{"compound": "HfO2 (amorphous, 6.7 surface OH per nm²)", "system": "C atom (bonded to H, C and N; one of 2 alike) of intact adsorbed 1,3-dimethylimidazol-2-ylidene, coverage 0.84 × 10¹⁴ cm⁻²", "method": "HSE06 ΔSCF on r²SCAN+rVV10 geometries", "remark": "not checked against measurements; one small patch, and a learned potential made the glass", "core-level C 1s binding-energy shift (relative to C bonded to H, C and N in gaseous IMe) [eV]": -0.11}
{"compound": "InGaZnO4 (amorphous, 6.9 surface OH per nm²)", "system": "C atom (in C2H5Zn; bonded to 3 H and C) of the adsorbed product of the step O-H* + ZnEt2 → O-ZnEt* + C2H6, coverage 0.86 × 10¹⁴ cm⁻²", "method": "r²SCAN ΔSCF on r²SCAN+rVV10 geometries", "remark": "not checked against measurements; one small patch, and a learned potential made the glass; the surface is metastable, as it has a lower form; the product may have lower forms", "core-level C 1s binding-energy shift (relative to C bonded to 3 H and C in gaseous ZnEt2) [eV]": -0.97, "initial-state part of the C 1s shift (relative to C bonded to 3 H and C in gaseous ZnEt2) [eV]": -0.07, "final-state (screening) part of the C 1s shift (relative to C bonded to 3 H and C in gaseous ZnEt2) [eV]": -0.90}